Computed values

According to r²SCAN+rVV10, NpSbTe (P4/nmm) has a nearest neighbours (Sb–Sb) of 3.06 Å and a nearest neighbours (Np–Te) of 3.19 Å.

According to r²SCAN+rVV10, C30H32N2 (P-1, #2) has a bulk modulus of 11 GPa.

According to r²SCAN, La2Pd15Ag2 (R-3m, #166) has a mean interband ε2 from 800 to 2500 nm of 42.

According to r²SCAN, Zr3Bi (P21/m, #11) has a states at Fermi level with spin-orbit coupling of 0.83 per eV per atom.

At the r²SCAN+rVV10 level, Ba2HgBiP (P21/m, #11) shows an electrons per atom (filled shells, Bi 6p) of 4.6, a band centre from the valence band top (filled shells, Bi 6p) of -1.83 eV, an electrons per atom (filled shells, P 3p) of 4.8 and a band centre from the valence band top (filled shells, P 3p) of -1.75 eV.

At the r²SCAN+U level, CuFeCr2O7 (P1, #1) shows an elastic constant (C24) of 23.0 GPa, an elastic constant (C25) of -6.4 GPa, an elastic constant (C26) of 15.3 GPa, an elastic constant (C34) of 16.3 GPa, an elastic constant (C35) of -7.5 GPa and an elastic constant (C36) of 1.0 GPa.

At the r²SCAN level, Hf6RhBi2 (P-62m, #189) shows a reflectance (450 nm) of 49 %, a reflectance (550 nm) of 54 %, a reflectance (633 nm) of 55 % and a reflectance (650 nm) of 57 %.

At the r²SCAN level, MnPd2Au6 (C2/m, #12) shows a shear modulus of 37.5 GPa, a Young's modulus of 104 GPa, a Poisson ratio of 0.39, a density of 16.1 g/cm³, a hydrostatic bulk modulus of 154 GPa and a universal anisotropy index of 0.90.

According to r²SCAN+U, FeAs3O9 (Cc, #9) has a Neel temperature of 8.8 K, a mean field temperature of 15 K, a Curie Weiss temperature of -17 K, a magnon bandwidth of 1.7 meV, a fastest magnon speed of 1.1 km/s and a slowest magnon speed of 0.36 km/s.

According to r²SCAN+rVV10, C4H3CuI2N2 (P212121, #19) has an electron density of states mass of 6.0 m_e, an effective density of conduction states at 300 K of 3.7e+20 per cm³, a distance to the next conduction band of 0.00 eV, a hole mass of 1.5 m_e, a hole density of states mass of 5.2 m_e and an effective density of valence states at 300 K of 3e+20 per cm³.

According to r²SCAN, LaCu2SbAs (P4/nmm, #129) has a formation energy of -0.69 eV per atom.

According to r²SCAN+rVV10, RbCdBrCl2 (P4/mmm, #123) has a distance to the next valence band of 0.11 eV.

According to r²SCAN+rVV10 shifted to the HSE06 gap, C12H17ClN4O (P-1) has a refractive index at 589 nm (at 11° from c) of 1.59, a refractive index at 589 nm (at 35° from a) of 1.81 and a refractive index at 589 nm (at 39° from b) of 1.97.

According to r²SCAN, LaMnRuP2 (I-4m2, #119) has a shear modulus of 52.2 GPa, a Young's modulus of 136 GPa, a Poisson ratio of 0.30, a density of 6.70 g/cm³, a hydrostatic bulk modulus of 110 GPa and a universal anisotropy index of 0.54.

At the r²SCAN level, the Mössbauer hyperfine parameters of 193Ir in Y2Ir4GaGe3 (P-4m2, #115) shows a mean isomer shift against Ir metal of 0.21 mm/s.

According to r²SCAN, SrAu4In4 (P42/nmc, #137) has a colour CIELAB (L*) of 86, a colour CIELAB (a*) of 1, a colour CIELAB (b*) of 1 and a colour CIELAB (C*) of 1.

At the r²SCAN level, Mg5Zn4Al4 (I4/m) shows a volume of 18.1 Å³ per atom.

At the r²SCAN+rVV10 shifted to the HSE06 gap level, Sn2SBrCl (P2/c, #13) shows a refractive index at 589 nm (along b) of 2.80, a refractive index at 589 nm (at 6° from c) of 2.86 and a refractive index at 589 nm (nearly perpendicular to the bc plane) of 3.20.

According to r²SCAN+rVV10, KAg2PuCl6 (R-3) has an electron mass (along c) of 43 m_e.

At the r²SCAN level, CaMg4Pd5 (P4/mmm, #123) shows a mean Bader basin volume (Ca) of 13.2 Å³, a mean Bader basin volume (Mg) of 5.6 Å³ and a mean Bader basin volume (Pd) of 26.4 Å³.

At the r²SCAN+SOC level, kesterite CZTS shows a valence spin splitting of 0.00 meV, a conduction spin splitting of 0.00 meV and a conduction spin splitting coefficient α of 0.07 eV Å.

According to r²SCAN+rVV10, C10H8AgClN2 (C2/c, #15) has a gap slope with pressure of -127 meV/GPa, a calculated gap slope with log volume of 2.26 eV, a calculated least direct gap slope with log volume of 2.27 eV and a hydrostatic bulk modulus of 17.8 GPa.

According to r²SCAN+rVV10, Ra(H2S)(SH)2 (Pmc21) has an electron mass within layers of 0.47 m_e, an electron density of states mass of 0.53 m_e, an effective density of conduction states at 300 K of 9.6e+18 per cm³, a distance to the next conduction band of 0.22 eV, a hole mass of 3.8 m_e and a hole mass within layers of 3.8 m_e.

According to r²SCAN, Fe2Ni3Ir2 (C2/m) has an electrons per atom (filled shells, Fe 3d) of 6.6, a band centre from the Fermi level (filled shells, Fe 3d) of -3.30 eV, an electrons per atom (filled shells, Ni 3d) of 8.8, a band centre from the Fermi level (filled shells, Ni 3d) of -2.24 eV, an electrons per atom (filled shells, Ir 5d) of 8.0 and a band centre from the Fermi level (filled shells, Ir 5d) of -3.53 eV.